DFT-r2SCAN predicts that Pt substituting for Cu in TiCoCu in P4/nmm (1 in 8) has an electronic density of states near the Fermi level (within about 0.4 eV) of 0.491 states/eV per atom, a spin polarisation of the electronic states near the Fermi level of -19.44 %, a cell spin magnetic moment of 7.233 μB and a largest atomic spin magnetic moment of 1.578 μB.